{"formula": "TiVSn2Se8", "sg": "P1", "case": "As substituting for Se (site 6 of 8), 1 in 16", "xc": "HISS", "M_tot per cell [μB]": 3.202, "largest local magnetic moment (spin contribution) [μB]": 1.914}
{"formula": "Al2PbBr6", "sg": "R3", "xc": "rev-vdW-DF2", "modulus of rigidity (Hill average) [GPa]": 5.29, "isotropic Young's modulus in the Voigt–Reuss–Hill (VRH) scheme [GPa]": 13.57, "elastic constant C11 [GPa]": 21.98, "elastic constant C12 [GPa]": 6.93, "elastic constant C13 [GPa]": 4.20, "elastic constant C33 [GPa]": 19.87}
{"formula": "infinite-layer SrCuO2", "sg": "P4/mmm", "xc": "r2SCAN", "mean density of states in a window of roughly ±0.4 eV centred on EF [states/eV per atom]": 0.180}
{"formula": "MoAl5", "sg": "C2/c", "case": "Au substituting for Al (next to 10 Al and 2 Mo), 1 in 30", "xc": "PBEsol+DMFT", "max. long-lived d moment (PM state) [μB]": 0.086, "highest instantaneous on-site magnetic moment of the d electrons [μB]": 1.726}